First-principles data

4H-SiC (P63mc), Pt on Si's site, 4H polytype, charge -2, spin 1, on the hexagonal site of Si, about C3v symmetry, nucleus: C with 3 Si at 1.80 to 1.81 Å and 1 Pt at 2.13 Å, 2.13 Å from the atom with the most spin | HSE06 (remark: the ground state is unsure) | ¹³C Fermi contact term a: -5.09 MHz | b(¹³C) (where A∥ = a + 2b): -0.58 MHz | local spin population from Voronoi analysis: 0.043 electrons | site-projected net spin of s character (PAW sphere): -0.001 electrons | site-projected net spin of p character (PAW sphere): 0.007 electrons
C (Fd-3m), Pt on C's site, charge -1, spin 3/2, about Td symmetry, nucleus: C with 3 C at 1.49 Å and 1 Pt at 1.88 Å, 1.88 Å from the atom with the most spin, mean of 4 alike | DD-PBE0 on HSE06 geometries | ¹³C Fermi contact term a: 7.65 MHz | b(¹³C) (where A∥ = a + 2b): 11.0 MHz | local spin population from Voronoi analysis: 0.289 electrons